Computed values

amorphous InGaZnO4 (cooled at 270 K/ps), O atom (bonded to 3 Ga; 2.92 Å from the defect) at an O vacancy (charge +2; the missing O was bonded to 1 In, 2 Ga and 1 Zn; nearest metals Ga at 2.1 Å, In at 2.2 Å, Ga at 2.3 Å, Zn at 2.4 Å and Ga at 3.6 Å)
functional: HSE06 on r2SCAN geometries
remark: such values missed their lab check; a learned potential made the glass
oxygen-17 quadrupolar coupling C_Q: 6.22 MHz